Calculated properties

We ran rev-vdW-DF2//r²SCAN+rVV10 on the reaction [C5HF6O2]* + MoO2Cl2 → Cl* + [C5HF6O2]MoO2Cl at a full inhibitor layer of hexafluoroacetylacetone (enol) (bound by Hhfac + NH2* → C5HO2F6* + NH3; 1.7 per nm²) on amorphous Si3N4 with 4.3 NH2 and 4.3 NH per nm² (1.16 nm² cell) (remark: not checked against measurements; its edge-sharing tetrahedra may be unusually reactive; one patch of a glass that a learned potential made; the slab has a lower form) and found that its apparent barrier (transition state vs. separated reactants) is 1.39 eV, its E$_{TS}$ − E$_{IS}$, with the adsorbed state as initial state (IS) is 1.72 eV, its reaction energy with the products still adsorbed, referenced to the separated reactants is 0.06 eV and its ΔE$_r$ for non-interacting reactants going to non-interacting products is 0.50 eV. When a free-standing (110) film of 5 cation layers cut from polar orthorhombic (Pmn21) HfO2 (indexed on a 3.4 × 5.1 × 3.8 Å cell, at -3% biaxial strain, bare) is calculated with one-shot HSE06 on r²SCAN+rVV10 orbitals and geometries (remark: not checked against measurements; the k-mesh can miss a band edge), the mean IE of the two faces is 8.00 eV, the depth of the conduction band minimum below the vacuum level, averaged over both faces is 2.32 eV and the calculated E$_{gap}$ (counting any surface states) is 5.68 eV. When IrSi deposition on the Si-terminated (011) face of IrSi (indexed with b < a < c) by thermal ALD with successive exposures to Ir(C5H7O2)3 and SiH$_4$ (doses: 10 Pa for 2 s then 100 Pa for 10 s, with 5 s purges, acac: acetylacetonate) is calculated with a mean-field microkinetic model on rev-vdW-DF2 (worse than guessing on published processes) (remark: this model missed its lab check; growth from the precursor alone may be false; the model has no sink for the precursor's carbon, so any that stays limits growth; unlimited, CVD-like growth from an endless supply of gas, off the film's composition, with solid C favoured), the net Ir growth per cycle at 300 °C is 3.7 atoms/nm² and the net Si growth per cycle at 300 °C is 6.2 atoms/nm². When gaseous TeO(OH)2 (name: dihydroxooxotellurium) is calculated with ωB97X-D3(BJ), the ZPE is 0.818 eV, the lowest harmonic vibrational frequency is 192 cm⁻¹ and the highest harmonic frequency is 3809 cm⁻¹. When N_Si at a Si dangling-bond site backed by three Si atoms near the Si(001)/HfO$_2$ interface (at a depth of 0.7 Å in Si, measured from interface 2 between its lower (001) face and HfO$_2$) is calculated with DFT-HSE06 (remark: one site in one model; its depth differs with its charge), the net spin magnetic moment in charge state -1 is 1 μ_B, the N–Si bond length, the shortest bond of the N atom, in charge state -1 is 1.761 Å, the IAO atomic charge of N for the defect in charge state -1 is -1.06 e and the largest Hirshfeld-projected spin on any one atom, an Si atom, charge state -1 is 0.53 μ_B. We ran DFT-HSE06 on a tungsten-on-gallium substitution in β-gallium sesquioxide (most stable configuration of each charge state) (remark: the supercell may bias an open shell's anisotropy; not checked against measurements) and found that its (+2/+1) charge transition level above the VBM at -1.5% hydrostatic volume change is 2.995 eV, its (+2/+1) charge transition level above the VBM at +1.5% hydrostatic volume change is 2.981 eV, its Fermi level above E$_V$ at which the stable charge state changes between +2 and +1, with -2% biaxial strain in the (001) plane is 3.028 eV, its Fermi level above E$_V$ at which the stable charge state changes between +2 and +1, with +2% biaxial strain in the (001) plane is 2.854 eV, its (+2/+1) charge transition level above the VBM at -1% strain under uniaxial stress along [100] is 3.012 eV and its (+2/+1) charge transition level above the VBM at +1% strain under uniaxial stress along [100] is 2.961 eV. When ZnO (P63mc) with Ca on 2.78% of the Zn sites (1.2×10²¹ cm⁻³) (periodic array of neutral dopants, at the undoped r2SCAN lattice, no spin-orbit coupling) is calculated with DFT-r2SCAN (remark: not checked against measurements), the electron–dopant scattering potential (rms matrix element × cell volume) for states 0.60 Å⁻¹ apart and 1.05 eV from the band edge is 42 eV Å³. We ran RPBE//rev-vdW-DF2 on SiH$_3$Br* dissociation to SiH$_2$Br* + H* at the (110) surface of molybdenum (remark: not checked against measurements) and found that its energy of reaction with all species adsorbed separately is -0.41 eV. When Si on Al's site in GaAl7N8 in Cm (an ordered alloy, on the 4b site with 4 N neighbours at a mean 1.89 Å, in the growth that favours it most, with chemical potentials relative to the elements of -1.24 eV for Si and -1.96 eV for Al) is calculated with r²SCAN with HSE06 band edges (remark: not checked against measurements), the defect formation energy at the valence band maximum (q = +1) is -2.74 eV, the defect formation energy at the valence band maximum (q = -1) is 8.18 eV and the defect formation energy with E$_F$ halfway between the VBM and CBM is -0.13 eV. When a C atom (bonded to 3 H and C; one of 3 alike) of intact adsorbed AlEt3 on Ru(0001) with a quarter monolayer of atomic oxygen adsorbed at hcp hollows in a (2×2) arrangement (surface coverage 0.99 nm⁻²) is calculated with RPBE ΔSCF on r²SCAN+rVV10 geometries (remark: its lab check passed, but had no case like this), the carbon 1s electron binding energy below the Fermi level after calibration against a single experimental peak is 283.88 eV. We ran ωB97M-V/C-PCM//B3LYP-D4 with no outer waters and a literature proton hydration energy on the solution equilibrium C$_7$H$_5$NO$_4$ ⇄ C$_7$H$_4$NO$_4$⁻ + H⁺ (solvent: water) (ligand, in any protonation state: dipicolinate) (remark: the same calculation in ωB97M-V/SMD missed its lab check) and found that its pK_a at 25 °C is 3.8. When Y-substituted polar orthorhombic HfO$_2$ with Y on 12.5% of cation sites and 3.12% of the O sites vacant to compensate it (mechanically free, single Hf$_{28}$Y$_4$O$_{62}$ SQS, monodomain, long axis as 1, polarization as 3, sign of P taken from the fluorite reference) is calculated with DFT-r2SCAN (remark: not checked against measurements), the piezoelectric tensor component e$_{33}$ is -0.67 C/m2, the piezoelectric tensor component e$_{31}$ is -0.60 C/m2, the piezoelectric tensor component e$_{32}$ is -1.04 C/m2, the piezoelectric tensor component e$_{15}$ is 0.08 C/m2 and the piezoelectric tensor component e$_{24}$ is 0.63 C/m2. We ran r²SCAN+rVV10 on the etch step *NiCl + *Cl → NiCl2(g) (the Ni is an adatom, and takes Cl from the terrace) on NiAl(110) with 1.1 chlorine atoms per square nanometre on the terrace (0.92 nm² surface cell) (remark: not checked against measurements; a structure isn't fully relaxed; the open-shell product is less sure) and found that its energy of the desorbed gaseous product relative to its adsorbed state is 2.57 eV. When the reaction Co* + 2 HCl(g) + 2 NH3(g) → CoCl2(NH3)2(g) + H2(g) at the added Co atom (originally bonded to 3 Co) on Co(0001) with an adatom (1.31 nm² cell) is calculated with r²SCAN+rVV10 (remark: not checked against measurements; another spin state is close in energy), the overall energy of reaction per atom etched is -2.29 eV. We ran DFT-r2SCAN on an O atom (bonded to 2 In and 1 Ga; 3.74 Å from the defect) at an O vacancy (charge 0; the missing O was bonded to 1 In and 2 Ga; nearest metals Ga at 1.4 Å, In at 1.7 Å, Ga at 2.9 Å, Zn at 3.3 Å and Ga at 3.4 Å) in a-In–Ga–Zn–O with cation ratio In:Ga:Zn = 1:2:1 (remark: not checked against measurements; a learned potential made the glass; with the core hole its sign may differ) and found that its ΔE$_B$(O 1s, initial state) with respect to the pristine-film O average is -0.29 eV and its initial-state O 1s core-level binding energy shift relative to the same atom in the defect-free structure is -0.23 eV. We ran LAK ΔSCF on r²SCAN geometries on a Hf atom (bonded to 6 O at 2.01 to 2.23 Å; 3.1 Å into the amorphous HfO2 from the electrode's outer plane) in a stack of pair of Ru(0001) electrodes separated by amorphous HfO$_2$ (remark: atoms' shifts narrowly missed their lab check; one small model of the interface; the stack has a lower, rebuilt form; the shift's zero is unsure by a few tenths of an eV; the frozen core made Hf's shifts 21% too large in test molecules) and found that its ΔE$_B$(Hf 4f) relative to the a-HfO$_2$ average taken 3–5.5 Å from the metal electrode is -0.20 eV.